{"compound": "B8 MgTe", "system": "+1.5% biaxial strain in the (0001) plane", "method": "r2SCAN", "mean electron effective mass [electron masses]": 0.29}
{"compound": "tetragonal Nb2Co2In", "space_group": "P4/mbm, tetragonal", "method": "r2SCAN", "lattice constant a [Å]": 7.026, "lattice constant c [Å]": 3.071, "density [g/cm³]": 9.169, "mean distance to the nearest neighbour [Å]": 2.579}